1. a-(Hf0.77Ti0.23)O2: r²SCAN+rVV10 (remark: a learned potential made the glass) electronic dielectric constant 4.69, static dielectric constant 21.6
2. a-Si-Al-Ti-B-O (cation ratio Si:Al:Ti:B = 58:16:15:11): r²SCAN+rVV10 (remark: a learned potential made the glass; the cells have voids) electronic dielectric constant 2.49, static dielectric constant 5.14
3. a-Al-Si-La-O (cation ratio Al:Si:La = 65:19:16): r²SCAN+rVV10 (remark: a learned potential made the glass) electronic dielectric constant 2.97, static dielectric constant 10.2
4. a-Si:H (35 at.% H, ρ = 2.146 g/cm³): r²SCAN+rVV10 (remark: a learned potential made the glass) electronic dielectric constant 12.2, static dielectric constant 14.0
5. amorphous Al56Si44 oxide: r²SCAN+rVV10 (remark: a learned potential made the glass) electronic dielectric constant 2.52, static dielectric constant 6.22
6. a-(Al0.62La0.31Sc0.07)2O3: r²SCAN+rVV10 (remark: a learned potential made the glass) electronic dielectric constant 3.38, static dielectric constant 14.5
7. a-Si26.6Al14.3O27.8N31.3: r²SCAN+rVV10 (remark: a learned potential made the glass) electronic dielectric constant 3.32, static dielectric constant 8.07
8. a-Si-B-Ca-Y-O (cation ratio Si:B:Ca:Y = 41:29:16:14): r²SCAN+rVV10 (remark: a learned potential made the glass) electronic dielectric constant 2.56, static dielectric constant 7.24